DFT results

r²SCAN run on YScN2 [R-3m] finished: energy above hull = 59 meV/atom, cohesive energy = 6.44 eV/atom, density = 5.17 g/cm³
r2SCAN+rVV10 with HSE06 band edges run on 3R-WS2 [R3m], S on W's site, in the growth that favours it most finished: formation energy with Fermi level at valence band top (charge +1) = 3.52 eV, formation energy with Fermi level at valence band top (charge 0) = 3.28 eV, formation energy with Fermi level at valence band top (charge -1) = 4.03 eV, formation energy with Fermi level at valence band top (charge -2) = 5.33 eV, formation energy with Fermi level at valence band top (charge -3) = 7.61 eV
r²SCAN run on tetragonal KNa2BN2 [I4/mmm], (110) slab, terminated by half a layer of Na, with KBN2 beneath finished: outer atoms move out from slab middle (Na) = -0.17 Å
r²SCAN run on orthorhombic Sr2PrCu2GaO7 [Ima2], (310) slab, Cu-terminated, with Ga beneath, from the bulk band edges (remark: 4f levels left out) finished: electron affinity = 3.70 eV